Computed values

At the HSE06 level, lead germanide (PbGe) (Pmma) shows a DOS within ~0.2 eV of EF of 0.216 states/eV per atom and an average Fermi velocity of 8.501 10⁵ m/s.
At the GFN1-xTB (tight binding) level, TiSi5C6 (R3) (remark: without LO-TO splitting) shows a highest-frequency Γ mode without LO–TO splitting of 724 cm^-1.
According to rev-vdW-DF2, In4NP3 (R3m) has a DOS within ~0.2 eV of EF of 0.065 states/eV per atom.
According to PET-MAD-S 1.6 (machine-learned potential), AgBSe2 (I-42d) (remark: without LO-TO splitting) has a highest-frequency Γ mode without LO–TO splitting of 566 cm^-1.